* Zr4TiC4 in I4/m: PBEsol DOS near EF (about ±0.2 eV) 0.297 states/eV per atom, Hill-averaged shear modulus GH 138.6 GPa, polycrystalline Young's modulus (Hill) 335.3 GPa, elastic stiffness c11 379.3 GPa, elastic stiffness c12 99.31 GPa, elastic stiffness c13 81.04 GPa
* Ir2Te in P63/mmc: LDA DOS near EF (about ±0.2 eV) 1.011 states/eV per atom
* CoPdNi2Si4 in Pm: MS-B86bl DOS near EF (about ±0.2 eV) 0.247 states/eV per atom
* ScNiPd3In in R3m: PBEsol DOS near EF (about ±0.2 eV) 0.625 states/eV per atom